r2SCAN predicts that H_i–Ta_Hf in monoclinic hafnium oxide (charge state 0) (remark: such values missed their lab check, which had only other elements) has an initial-state Hf 4f binding-energy shift from the perfect crystal (one atom 2.7 Å from the defect's centre) of 0.15 eV, an initial-state Hf 4f binding-energy shift from the perfect crystal (one atom 3.1 Å from the defect's centre) of 0.00 eV, an initial-state Hf 4f binding-energy shift from the perfect crystal (one atom 3.5 Å from the defect's centre) of 0.04 eV, an initial-state Hf 4f binding-energy shift from the perfect crystal (one atom 3.6 Å from the defect's centre) of 0.12 eV, an initial-state Hf 4f binding-energy shift from the perfect crystal (one atom 3.7 Å from the defect's centre, the lower in value of 2 sorts there) of -0.14 eV and an initial-state Hf 4f binding-energy shift from the perfect crystal (one atom 3.7 Å from the defect's centre, the higher in value of 2 sorts there) of 0.00 eV.

r2SCAN predicts that H_i–La_Zr in HfZrO4 (HZO) (space group Pc) (polar orthorhombic phase, alternating Hf/Zr (001) layers, charge state 0) (remark: such values missed their lab check, which had only other elements; the frozen core may make Hf's shifts 10 to 20% too large) has an initial-state Hf 4f binding-energy shift from the perfect crystal (one atom 2.7 Å from the defect's centre) of 0.03 eV and an initial-state Hf 4f binding-energy shift from the perfect crystal (one atom 3.8 Å from the defect's centre) of -0.15 eV.